slab model of the monoclinic ZrO₂ (100) surface (P21/c, free-standing, 3 cation layers), pristine surface
functional: r²SCAN+rVV10
remark: not checked against measurements; it may have no barrier to the lower form; only metastable
energy relative to the most stable structure found for this film: 336 meV per cation

freestanding HfO₂ thin film with (111) surfaces and 5 cation layers derived from the cubic P-43m structure, adsorbates: none, symmetry: constrained
functional: r²SCAN+rVV10
remark: not checked against measurements; keeps its phase only while its symmetry is held
energy relative to the most stable structure found for this film: 26 meV per cation